DFT results

At the r2SCAN meta-GGA level, chlorine at the oxygen position (site 2 of 3) in Ru₂Ba₃O₇ (space group I4/mmm, No. 139) (3.57% Cl doping) shows a lattice constant a of 4.057 Å, a c of 21.51 Å, a ⟨dNN⟩ at the dopant site of 2.416 Å and a ΔV_atom/V_atom of 2.518 %. According to r2SCAN meta-GGA, the Zr₄GeSi (101) surface (space group P4/mcc, No. 124) (8.3 Å thin film) has a mean density of states in a window of roughly ±0.2 eV centred on EF of 0.751 states/eV per atom. At the r2SCAN+rVV10 level, SnNiFeO₄ (space group Imma, No. 74) (remark: doubtful: the average over energy may be far from the value at the Fermi level itself, and can even change the other way) shows a mean density of states in a window of roughly ±0.4 eV centred on EF of 0.180 states/eV per atom. According to r2SCAN+rVV10, Cd₂Zn₂Mn₃Sc₂ (space group Fmm2, No. 42) has a mean density of states in a window of roughly ±0.4 eV centred on EF of 0.617 states/eV per atom and a ΔH_mix relative to Sc₂Mn₃Zn₄ (Fmmm) and Sc₂Mn₃Cd₄ (Fmmm) of 111.0 meV/atom. At the r2SCAN+rVV10 level, a neutral cesium vacancy defect in ZnCsAs (space group P6̄m2, No. 187) (36-atom host supercell, chemical potentials taken from the elemental phases) (remark: doubtful) shows a formation enthalpy of 2.01 eV. According to mTASK, a nanosheet of Pt₂SSe₂Te (space group P2₁, No. 4) (number of layers: 1) has a calculated band gap of 2.26 eV. According to r2SCAN+SOC, the ZnPd₂Mg₆ (112̄0) surface (space group P3̄m1, No. 164) (9.2 Å thin film) (remark: doubtful) has a mean density of states in a window of roughly ±0.2 eV centred on EF of 0.354 states/eV per atom. At the optB88-vdW level, neutral antisite selenium on the tungsten sublattice (next to 3 S and 3 Se) in W₂SSe₂Te (space group P3m1, No. 156) (24 atoms per supercell) (remark: doubtful: the k-points may have missed a band edge, or a crossing of bands) shows a calculated electronic gap between occupied and empty levels of 0.156 eV. At the DFT (PBEsol) level, HfWO4 (space group I41md) shows a lowest optical phonon frequency at Γ (imaginary shown as negative) of 70.02 cm^-1. At the PET-OMAD-S+D3(BJ) (machine-learned potential) level, cadmium diarsenide (CdAs₂) (space group Pna2₁, No. 33) shows a volume of 26.0 Å^3/atom. According to N12, SrMgAu2Ga2 (space group P-3m1) (remark: doubtful) has a mean density of states in a window of roughly ±0.4 eV centred on EF of 0.407 states/eV per atom. At the MACE-MPA-0 (machine-learned potential) level, the (11-20) surface of CaAg2Ga (space group R-3m) (11.3 Å film) shows an E_surf of 0.72 J/m2.